Crystal; Symmetry; System; Theory; Remark; Result
hexagonal CuLaSn; P6_3/mmc, No. 194; neutral La vacancy (V_La), in the lanthanum-rich limit; DFT-r2SCAN; -; defect formation energy 4.10 eV
monoclinic Na2O3Ru(111); C2/c, No. 15; terminated by O over O and Na3Ru, from the bulk band edges; DFT-r2SCAN; -; ionization potential (IP) 3.57 eV
low quartz (O2Si); -; Zr substitutional on Si paired with a Si vacancy (Zr_Si–V_Si); PBE0; Zr_Si–v_Si can rearrange into a lower defect; ε(0/-1) − Ev 2.95 eV
trigonal BaCdCoF6; P-31c, No. 163; -; r2SCAN+U; -; "minimum cobalt–fluorine bond distance d_min 2.05 angstrom; minimum cadmium–fluorine bond distance d_min 2.23 angstrom; minimum barium–fluorine bond distance d_min 2.61 angstrom"
orthorhombic HfO3Sr; Pnma, No. 62; N substitutional on O (N_O), on the 8d position, fractional coordinates 0.22, 0.54, 0.72; r2SCAN with HSE06 band edges; further charges may be stable; "unpaired-electron count n_unp at a net charge of +2 1; unpaired-electron count n_unp at a net charge of 0 1; unpaired-electron count n_unp at a net charge of -1 0.00"
bixbyite In2O3; Ia-3; Al on In's site next to Si on In's site; DFT-HSE06; -; "ε(+2/+1) − Ev 0.76 eV; Ec − ε(+2/+1) 1.85 eV"
tetragonal Mg4PdRh(100); P4/mmm, No. 123; terminated by Mg2Rh over Mg2Pd and, on the other side, terminated by Mg2Pd over Mg2Rh; DFT-r2SCAN; -; "mean E_surf 1.47 J/m^2; mean tensile surface stress τ (in-plane average) 1.4 N/m"
cubic CaSn3(110); Pm-3m, No. 221; terminated by CaSn over 2 Sn; DFT-r2SCAN; -; electron work function 3.24 eV
orthorhombic Ag3Se2TaTe2(110); Cmm2, No. 35; terminated by half a layer of Ag over Te; r2SCAN+rVV10; -; "unoccupied surface-state position below the conduction band edge 0.18 eV; tensile surface stress τ averaged over in-plane directions 0.1 N/m"
rhombohedral HfS2; R-3m, No. 166; Nb substitutional on Hf (Nb_Hf); DFT-HSE06; -; "ε(+1/0) − Ev 1.02 eV; Ec − ε(+1/0) 0.76 eV; ε(0/-1) − Ev 1.57 eV; Ec − ε(0/-1) 0.20 eV"
Li2MgSi; P-43m; Li vacancy, site 1a at 0 0 0; DFT-HSE06; -; "ε(0/-1) − Ev 0.00 eV; Ec − ε(0/-1) 0.49 eV"
tetragonal Cd3Te4Zn(110); I-42m, No. 121; terminated by CdZnTe2 over Te, from the bulk band edges; r2SCAN+rVV10; -; EA 4.21 eV